Calculated properties

ScTiAg$_4$Al$_2$ (P4/mmm); PBEsol; mean atomic volume 16.7 A^3/atom
TiAlC$_2$ (P4/mmm); HSE06; mean atomic volume 9.9 A^3/atom
SrCaAuCu (Amm2); PBEsol; mean atomic volume 25.8 A^3/atom
Zr$_2$VB$_4$ (Immm); HSEsol; mean atomic volume 10.7 A^3/atom
HfZrTi$_2$As$_2$ (I4mm), at 2.5 GPa; MACE-MPA-0 (machine-learned potential); mean atomic volume 17.1 A^3/atom
LuRhF$_6$ (R$\bar{3}$); r2SCAN-L; mean atomic volume 14.0 A^3/atom
Nb3Mo3RuIr (Pmm2); PET-OMat-S (machine-learned potential); mean atomic volume 16.4 A^3/atom
Tl$_2$CaGeS$_4$ (I$\bar{4}$2m); r2SCAN; mean atomic volume 25.8 A^3/atom
Y$_2$HfIn$_3$ (P4/mmm); HSE06; mean atomic volume 24.4 A^3/atom
Ce$_2$Co$_2$Si$_3$Ge$_3$ (C2); r2SCAN; mean atomic volume 16.8 A^3/atom
CoPdCu$_2$In (P3m1); r2SCAN (remark: not the ground state); mean atomic volume 15.3 A^3/atom
WV$_2$S$_5$Te (Cm); HSE06+D3(BJ); mean atomic volume 17.7 A^3/atom